Computed values

* SiH3(NiPr2) adsorbed on bare GaN(10-10), coverage 1.01 per nm², reacted: split into SiC6H16N (on Ga and N) and H (on Ga), 1 Si-H bond opened: ωB97M-V//r2SCAN+rVV10 (remark: not checked against measurements; other products may be lower) reactive adsorption energy from the gas (negative if exothermic) -3.50 eV
* SiH3(NiPr2) adsorbed on Ge(100)-(2×1) with one OH and one H per dimer, all OH on the same side of the row, coverage 0.78 per nm², reacted: split into SiC6H17NO (with OH from the surface, unbound) and H (on Ge), 1 Si-H bond opened: rev-vdW-DF2//r2SCAN+rVV10 (remark: not checked against measurements; other products may be lower) reactive adsorption energy from the gas (negative if exothermic) -1.42 eV
* trisilylamine adsorbed on bare monoclinic HfO2(001), coverage 0.95 per nm², reacted: split into Si3NH8 (on Hf and O) and H (on Hf), 1 Si-H bond opened: RPBE-D3//r2SCAN+rVV10 (remark: not checked against measurements; the surface is metastable, as it has a lower form; other products may be lower) reactive adsorption energy from the gas (negative if exothermic) -1.91 eV